1. Sr2Pb2SiGe in Pmn21: r2SCAN mass density 6.537 g/cm³, mean NN distance 3.055 Å, unit-cell edge length a 4.603 Å, unit-cell edge length b 7.682 Å, c-axis lattice parameter 9.918 Å, Si–neighbour distance averaged over the 9 closest atoms 3.243 Å
2. Li3PTe2Se2 in #7: PBEsol mass density 3.781 g/cm³, mean NN distance 2.385 Å, unit-cell edge length a 6.698 Å, unit-cell edge length b 7.245 Å, c-axis lattice parameter 10.59 Å, lattice parameter β (conventional cell) 127.3 deg
3. ordered Li2Ta0.5Nb0.5VS4 in #44: r2SCAN mass density 4.539 g/cm³, mean NN distance 2.459 Å, unit-cell edge length a 3.308 Å, unit-cell edge length b 25.49 Å, c-axis lattice parameter 5.728 Å, Nb–neighbour distance averaged over the 6 closest atoms 2.488 Å
4. Zr6GaBi2 in #189: r2SCAN mass density 8.360 g/cm³, mean NN distance 2.887 Å, unit-cell edge length a 7.714 Å, c-axis lattice parameter 3.990 Å, Zr–neighbour distance averaged over the 11 closest atoms 3.191 Å
5. ordered Al2SiSe0.5S0.5 in #82: HSE06 mass density 2.544 g/cm³, mean NN distance 2.423 Å, unit-cell edge length a 5.618 Å, c-axis lattice parameter 11.38 Å, S–neighbour distance averaged over the 4 closest atoms 2.436 Å, Se–neighbour distance averaged over the 4 closest atoms 2.526 Å
6. InB4N5 in #8: r2SCAN mass density 5.122 g/cm³, mean NN distance 1.613 Å, B–neighbour distance averaged over the 4 closest atoms 1.621 Å
7. SrCrO4 in #74: HSE06 mass density 3.638 g/cm³, mean NN distance 1.782 Å, unit-cell edge length a 5.703 Å, unit-cell edge length b 8.270 Å, c-axis lattice parameter 7.884 Å, Sr–neighbour distance averaged over the 6 closest atoms 2.560 Å [expt.: SrCrO4 (monoclinic, P21/c): density 3.895 g/cm³ (288 K)]
8. Sr4CaCdP2Bi2 in #123: PBEsol mass density 4.886 g/cm³, mean NN distance 2.906 Å, unit-cell edge length a 5.747 Å, c-axis lattice parameter 10.11 Å, P–neighbour distance averaged over the 6 closest atoms 2.760 Å
9. CuAg3Cd2Si2Te8 in #5: HSE06 mass density 5.696 g/cm³, mean NN distance 2.623 Å, unit-cell edge length a 8.880 Å, unit-cell edge length b 12.48 Å, c-axis lattice parameter 8.888 Å, lattice parameter β (conventional cell) 90.01 deg
10. La4FeOsRh2Si8 in #8: r2SCAN mass density 6.806 g/cm³, mean NN distance 2.562 Å, unit-cell edge length a 8.488 Å, unit-cell edge length b 8.208 Å, c-axis lattice parameter 8.888 Å, lattice parameter β (conventional cell) 103.8 deg
11. BeCdSn4Zn2Te8 in #2: PBEsol mass density 6.819 g/cm³, mean NN distance 2.873 Å, unit-cell edge length a 7.349 Å, unit-cell edge length b 8.401 Å, c-axis lattice parameter 8.429 Å, Cd–neighbour distance averaged over the 6 closest atoms 2.971 Å
12. ordered Ba0.5Sr0.5Cd2 in #216: r2SCAN mass density 6.407 g/cm³, mean NN distance 3.317 Å, unit-cell edge length a 8.876 Å, Cd–neighbour distance averaged over the 6 closest atoms 3.138 Å
13. Cd3Zn2HgO6 in #12: r2SCAN mass density 8.617 g/cm³, mean NN distance 2.208 Å, unit-cell edge length a 5.678 Å, unit-cell edge length b 9.778 Å, c-axis lattice parameter 5.660 Å, lattice parameter β (conventional cell) 110.3 deg
14. ordered Ba0.5Sr0.5WO4 in #82: r2SCAN mass density 6.306 g/cm³, mean NN distance 1.939 Å, unit-cell edge length a 5.556 Å, c-axis lattice parameter 12.29 Å, Ba–neighbour distance averaged over the 8 closest atoms 2.721 Å, Sr–neighbour distance averaged over the 8 closest atoms 2.648 Å
15. ordered Ba2VSe2.5S1.5 in #1: r2SCAN mass density 4.537 g/cm³, mean NN distance 2.544 Å, unit-cell edge length a 6.819 Å, unit-cell edge length b 7.081 Å, c-axis lattice parameter 9.143 Å, mean nearest-neighbor distance dNN(S) 2.187 Å
16. VMo4Sn in #65: r2SCAN mass density 9.575 g/cm³, mean NN distance 2.719 Å, unit-cell edge length a 4.429 Å, unit-cell edge length b 13.22 Å, c-axis lattice parameter 3.277 Å, Mo–neighbour distance averaged over the 8 closest atoms 2.750 Å
17. ordered Sn0.5Ge0.5Se0.125S0.375Te0.5 in #8: r2SCAN+rVV10 mass density 5.610 g/cm³, mean NN distance 2.652 Å, unit-cell edge length a 9.397 Å, unit-cell edge length b 8.095 Å, c-axis lattice parameter 12.19 Å, lattice parameter β (conventional cell) 112.1 deg
18. V6CrOsRu4 in #71: r2SCAN mass density 10.02 g/cm³, mean NN distance 2.533 Å, unit-cell edge length a 4.192 Å, unit-cell edge length b 5.955 Å, c-axis lattice parameter 12.65 Å, Ru–neighbour distance averaged over the 8 closest atoms 2.592 Å
19. Ba2In3GaO8 in R-3m: r2SCAN mass density 6.305 g/cm³, mean NN distance 2.166 Å, unit-cell edge length a 6.837 Å, c-axis lattice parameter 15.94 Å, In–neighbour distance averaged over the 6 closest atoms 2.227 Å, Ga–neighbour distance averaged over the 6 closest atoms 2.066 Å
20. NaAlSnPbO6 in #146: PBEsol mass density 6.616 g/cm³, mean NN distance 1.993 Å, unit-cell edge length a 5.309 Å, c-axis lattice parameter 14.55 Å, Pb–neighbour distance averaged over the 6 closest atoms 2.216 Å, Sn–neighbour distance averaged over the 6 closest atoms 2.088 Å
21. PtNiCuRu in #44: PBEsol mass density 13.73 g/cm³, mean NN distance 2.529 Å, unit-cell edge length a 3.691 Å, unit-cell edge length b 3.808 Å, c-axis lattice parameter 14.41 Å, Cu–neighbour distance averaged over the 12 closest atoms 2.607 Å
22. ordered Hf0.5Zr1.5N2O in #38: HSE06 mass density 5.128 g/cm³, mean NN distance 2.023 Å, unit-cell edge length a 5.645 Å, unit-cell edge length b 5.645 Å, c-axis lattice parameter 10.98 Å, Zr–neighbour distance averaged over the 5 closest atoms 2.113 Å
23. ordered Sr1.5Ca0.5CuSb in #115: r2SCAN mass density 4.815 g/cm³, mean NN distance 3.328 Å, unit-cell edge length a 5.488 Å, c-axis lattice parameter 7.714 Å, Sr–neighbour distance averaged over the 8 closest atoms 3.371 Å, Ca–neighbour distance averaged over the 8 closest atoms 3.305 Å
24. ordered KC2N2I0.5Br0.5 in #12: r2SCAN mass density 2.216 g/cm³, mean NN distance 1.613 Å, unit-cell edge length a 19.09 Å, unit-cell edge length b 4.480 Å, c-axis lattice parameter 7.251 Å, lattice parameter β (conventional cell) 109.9 deg
25. ordered AgTa0.5Nb0.5O3 in #123: HSE06 mass density 7.866 g/cm³, mean NN distance 2.139 Å, Ta–neighbour distance averaged over the 6 closest atoms 1.979 Å, Nb–neighbour distance averaged over the 6 closest atoms 1.975 Å
26. Na2CuCaYS4 in #111: r2SCAN mass density 2.682 g/cm³, mean NN distance 2.558 Å, unit-cell edge length a 6.209 Å, c-axis lattice parameter 5.891 Å, Na–neighbour distance averaged over the 4 closest atoms 2.756 Å, Cu–neighbour distance averaged over the 4 closest atoms 2.440 Å
27. Ba8SbAs3H4 in I4mm: HSE06 mass density 5.096 g/cm³, mean NN distance 2.782 Å, unit-cell edge length a 7.100 Å, c-axis lattice parameter 18.74 Å, Sb–neighbour distance averaged over the 14 closest atoms 3.698 Å, As–neighbour distance averaged over the 14 closest atoms 3.666 Å
28. Cd4ZnHgS6 in #8: r2SCAN mass density 5.136 g/cm³, mean NN distance 2.459 Å, unit-cell edge length a 7.101 Å, unit-cell edge length b 12.33 Å, c-axis lattice parameter 7.106 Å, lattice parameter β (conventional cell) 109.3 deg
29. Sr2Sc4SO7 in #12: r2SCAN mass density 4.311 g/cm³, mean NN distance 2.177 Å, unit-cell edge length a 10.91 Å, unit-cell edge length b 3.288 Å, c-axis lattice parameter 10.72 Å, lattice parameter β (conventional cell) 91.82 deg
30. BaSr2TeS2 in #9: HSE06 mass density 4.263 g/cm³, mean NN distance 3.065 Å, unit-cell edge length a 7.842 Å, unit-cell edge length b 13.62 Å, c-axis lattice parameter 7.806 Å, lattice parameter β (conventional cell) 109.5 deg
31. Nb4CoIr3 in #6: r2SCAN mass density 13.24 g/cm³, mean NN distance 2.597 Å, unit-cell edge length a 5.267 Å, unit-cell edge length b 4.410 Å, c-axis lattice parameter 5.440 Å, lattice parameter β (conventional cell) 90.74 deg
32. Ti12Mo2FeNi in #65: r2SCAN mass density 5.772 g/cm³, mean NN distance 2.668 Å, unit-cell edge length a 6.162 Å, unit-cell edge length b 13.35 Å, c-axis lattice parameter 6.159 Å, Fe–neighbour distance averaged over the 8 closest atoms 2.599 Å